DFT results

r²SCAN gives Al2ZnGeN4 [I-42m] (remark: without LO-TO splitting) a highest zone-center phonon of 747 cm-1.
HSE06 gives Zr2Ba3S7 [I4/mmm] an electronic permittivity of 6.58, a refractive index of 2.57, a birefringence of 0.093, a reflectance below the gap of 0.193 and an electronic polarisability of 49.6 Å³ per formula unit.